First-principles data

ScSb3Se3Te3 (space group Cm), Bi substituting for Sb (site 2 of 3), 1 in 9 by rVV10 -> calculated widest gap near the Fermi level 0.276 eV, calculated gap between filled and empty levels 0.276 eV
Ba2CdSe3 (space group Pnma), Ga substituting for Cd, 1 in 8 by LDA (remark: doubtful: it includes the strain energy of another functional's geometry) -> substitution energy 0.52 eV